First-principles data

Nb3ScCa4N8 (space group R-3m) was studied in DFT (r2SCAN), where its abs(CQ) for Nb equals 24.8 MHz and its highest nuclear quadrupole resonance frequency of niobium equals 4.13 MHz. Pt3PdY2Ge4 (space group P-4m2) was studied in DFT (r2SCAN), where its optical reflectivity R at 450 nm equals 40 %, its optical reflectivity R at 550 nm equals 45 %, its optical reflectivity R at 633 nm equals 56 % and its optical reflectivity R at 650 nm equals 56 %.